According to r2SCAN, MoMg$_{3}$N$_{4}$ (P-43m) has a bulk modulus B of 134 GPa.

According to r2SCAN, the (0001) surface of NiPtO3 (R-3) has a valence band maximum below the vacuum level of 5.52 eV.